According to DFT-r2SCAN, a (001)-oriented protactinium dicarbide surface in I4/mmm (outermost layer C, subsurface Pa) has a displacement of surface carbon atoms away from the middle of the slab of -0.04 Å.

According to r2SCAN+rVV10, a (40-1)-oriented Ti3Te4 surface in C2/m (outermost layer a half-occupied layer of TiTe2, subsurface Ti) has a displacement of surface titanium atoms away from the middle of the slab of -0.41 Å and a displacement of surface tellurium atoms away from the middle of the slab of 0.05 Å.

According to DFT-r2SCAN, a (010)-oriented Sr3CaCu4O8 surface in Pmmm (outermost layer a half-occupied layer of Cu4O4, subsurface Sr3CaO4) has a displacement of surface copper atoms away from the middle of the slab of -0.09 Å.

At the DFT-r2SCAN level, the (001) surface of Rb3NpO4(OH)2·H2O in P21/c (ending in Rb over O) shows a displacement of surface rubidium atoms away from the middle of the slab of -0.03 Å.

According to DFT-r2SCAN, a (210)-oriented CaAuIn surface in Pnma (outermost layer Au, subsurface Ca) has a displacement of surface gold atoms away from the middle of the slab of -0.39 Å.

According to DFT-r2SCAN, the (10-11) surface of BaMg2 in P63/mmc (ending in half a plane of Mg over Mg and Ba) has a displacement of surface magnesium atoms away from the middle of the slab of -0.42 Å.

At the DFT-r2SCAN level, a (100)-oriented β-Gd2B4O9 surface (outermost layer O, subsurface a half-occupied layer of B, O, Gd, O and 3 O) shows a displacement of surface oxygen atoms away from the middle of the slab of -2.05 Å.

According to DFT-r2SCAN, a (011)-oriented NbPd2 surface in Immm (outermost layer Pd, subsurface Nb) has a displacement of surface palladium atoms away from the middle of the slab of -0.04 Å.

At the r2SCAN+rVV10 level, a (010)-oriented Sr2MgBiSb surface in Cmc21 (outermost layer Sr, subsurface Sb) shows a displacement of surface strontium atoms away from the middle of the slab of -0.32 Å.

At the DFT-r2SCAN level, a (110)-oriented CsCl-type PdBe surface (outermost layer PdBe, subsurface PdBe) shows a displacement of surface palladium atoms away from the middle of the slab of -0.04 Å and a displacement of surface beryllium atoms away from the middle of the slab of -0.01 Å.

According to DFT-r2SCAN, a (110)-oriented thorium titanate surface in C2/c (outermost layer O, subsurface O and Ti) has a displacement of surface oxygen atoms away from the middle of the slab of -0.06 Å.

According to DFT-r2SCAN, the (10-10) surface of BaAl(BO3)F2 in P-62c (ending in half a plane of Ba over O) has a displacement of surface barium atoms away from the middle of the slab of -0.19 Å.